DFT results

monoclinic C3H5N9O3 (P21) | r2SCAN+rVV10 | ⟨V_Bader⟩(C): 6.4 Å^3 | ⟨V_Bader⟩(H): 3.1 Å^3 | ⟨V_Bader⟩(O): 16.4 Å^3 | ⟨V_Bader⟩(N): 11.9 Å^3
monoclinic Tl2CaPaS4 (P2/m) | r2SCAN+rVV10 | ⟨V_Bader⟩(Tl): 30.0 Å^3 | ⟨V_Bader⟩(Ca): 13.3 Å^3 | ⟨V_Bader⟩(Pa): 20.1 Å^3 | ⟨V_Bader⟩(S): 29.5 Å^3